First-principles data

Within r2SCAN+SOC, ordered Ti3In0.5Ga0.5 [P-6m2] (on the lattice of Ti6InBi) is found to have a DOS near EF (about ±0.2 eV) of 0.861 states/eV per atom.
lithium hexafluorotantalate [C2/m] was studied in r2SCAN+D3(BJ) (remark: doubtful), where its electron band mass equals 7.46 m_e.
As1 N3 Nb3 Ta1 [Pmm2] was studied in HISS+SOC, where its mean atomic volume equals 12.2 Å^3/atom.
Within PET-OMat-S (machine-learned potential), In3 Pd1 Sr2 [Cm] is found to have a formation energy from the elements of -0.55 eV/atom.